Computed values

A Ge–Ti defect pair (Ge_Al–Ti_Al) in wurtzite AlN (charge -1, spin 1/2, about Cs symmetry, nucleus: Al with 4 N at 1.80 to 1.91 Å, 3.05 Å from the atom with the most spin, mean of 2 alike) was studied in DD-PBE0 on HSE06 geometries (remark: the isotropic part lacks core polarization), where its ²⁷Al isotropic hyperfine coupling constant equals -1.66 MHz and its b(²⁷Al) = (A_∥ − A_iso)/2 equals 0.57 MHz.

A Tc substitutional on Al (Tc_Al) in α-Al2O3 (charge +2, spin 1, about C1 symmetry, nucleus: Al with 6 O at 1.79 to 2.12 Å, 2.88 Å from the atom with the most spin) was studied in DD-PBE0 on HSE06 geometries (remark: the isotropic part lacks core polarization), where its ²⁷Al isotropic hyperfine coupling constant equals 6.42 MHz and its b(²⁷Al) = (A_∥ − A_iso)/2 equals 1.01 MHz.

Within HSE06, an Al–H defect pair (Al_Y–H_i) in bixbyite Y2O3 (charge 0, spin 1/2, on the Y site with 6 O at a mean 2.28 Å, about C1 symmetry, nucleus: Al with 4 O at 1.85 to 1.89 Å, part of the defect, 4.0 Å from the atom with the most spin) (remark: this charge is never the stable one; the isotropic part lacks core polarization) is found to have a ²⁷Al isotropic hyperfine coupling constant of -0.56 MHz and a b(²⁷Al) = (A_∥ − A_iso)/2 of 0.34 MHz.

Within PBEsol on HSE06 geometries, an Al–N defect pair (Al_Si–N_O) in zircon-type ZrSiO4 (charge +3, spin 1/2, about C1 symmetry, nucleus: Al with 4 O at 1.70 to 1.81 Å, part of the defect, 2.94 Å from the atom with the most spin) (remark: the isotropic part lacks core polarization) is found to have a ²⁷Al isotropic hyperfine coupling constant of -0.41 MHz and a b(²⁷Al) = (A_∥ − A_iso)/2 of 0.66 MHz.

An Al–vacancy defect pair (Al_Hf–V_O) in ferroelectric orthorhombic HfO2 (charge +2, spin 1/2, on the O site with 4 Hf at a mean 2.18 Å, about C1 symmetry, nucleus: Al with 6 O at 1.92 to 1.96 Å, part of the defect, 1.93 Å from the atom with the most spin) was studied in r2SCAN on HSE06 geometries (remark: the electron may be partly the host's own; the isotropic part lacks core polarization), where its ²⁷Al isotropic hyperfine coupling constant equals -24.8 MHz and its b(²⁷Al) = (A_∥ − A_iso)/2 equals 0.76 MHz.

Within HSE06, an Al–F defect pair (Al_Ge–F_O) in alpha-quartz GeO2 (charge +1, spin 1/2, about C1 symmetry, nucleus: Al with 3 O at 1.68 to 1.82 Å and 1 F at 1.77 Å, part of the defect, 1.82 Å from the atom with the most spin) (remark: HSE06, which gave the structure, may spread the hole too far; the isotropic part lacks core polarization) is found to have a ²⁷Al isotropic hyperfine coupling constant of -30.1 MHz and a b(²⁷Al) = (A_∥ − A_iso)/2 of 1.12 MHz.